Within SevenNet-l3i5 (machine-learned potential), W2RuNi (I4/mmm) is found to have a heat of formation of 0.06 eV/atom.
AuTaO3 (R-3c, rhombohedral) was studied in N12, where its conduction-band effective mass equals 0.44 mₑ.
Within DFT-LDA, AlBr2I (P-1, triclinic) (at 6 GPa) is found to have a volume per atom of 25.0 A^3/atom.
Within GGA-PBEsol, Mo4AlSnC2 (P-6m2) is found to have a calculated Eg of 0.00 eV.